Simulation summary

1. shorted metal/Zn0.67Mg0.33O/metal structure ((0001)-oriented wurtzite film, Ru(0001) electrodes), abrupt-interface single-domain model, film of 8 cation layers, zigzag-chain ordering of the minority cation, hcp Ru coherently strained to the film: r²SCAN+rVV10 (remark: not checked against measurements) out-of-plane strain ε33 at the film's midplane (reference: bulk at the same in-plane lattice) 0.4 %, bulk value of the average out-of-plane cation–anion polar shift 0.61 Å